Simulation summary

r2SCAN+SOC gives a neutral Sb-site vacancy (VSb) in Rh₂PdSb (space group I4/mmm, #139) (32-atom supercell, elemental reference states) (remark: doubtful: it includes the strain energy of another functional's geometry) an energy of formation of 3.8 eV.
DFT-r2SCAN predicts that a neutral Ge-site vacancy (VGe) (site 1 of 6) in SnGe₆ (space group R3̄m, #166) (Ge-rich environment, 42 atoms per supercell) has an energy of formation of 1.4 eV.